First-principles data

According to r2SCAN+U+rVV10, CaCo4(TeO3)4Cl2 in C2/c has a modulus of rigidity of 22.0 GPa, an elastic modulus (E) of 56.4 GPa, a Poisson's ratio (μ) of 0.28, a density of 4.88 g/cc, a bulk modulus (K) of 37.8 GPa and a universal elastic anisotropy index of 1.7. At the r²SCAN level, Ni2AgSi4 in R-3m, rhombohedral (remark: metallic, and in good metals electrons carry most of the heat) shows a bulk modulus divided by modulus of rigidity of 2.32, a longitudinal speed of sound of 6.21 km/s, a transverse speed of sound of 3.25 km/s, an average sound velocity of 3.63 km/s, a characteristic Debye temperature Θ of 447 K and an amorphous limit of the lattice thermal conductivity of 1.2 W m⁻¹ K⁻¹.